{"compound": "excess Rh atom in non-crystalline MgAl₂O₄", "system": "charge state q = 0, lowest-energy site per supercell, averaged over supercells", "method": "DFT (r2SCAN)", "remark": "this method missed its lab check; a learned potential made the glass", "distance from Rh to its nearest atom [Å]": 2.08}
{"compound": "interstitial Rh atom in amorphous hydrogenated silicon carbonitride, a-SiCN:H, containing 21 at.% H", "system": "charge state q = -1, lowest-energy site per supercell, averaged over supercells", "method": "DFT (r2SCAN)", "remark": "this method missed its lab check; the glass is a bond-switching model; the guest binds to a flaw of the glass in some cells", "distance from Rh to its nearest atom [Å]": 1.84}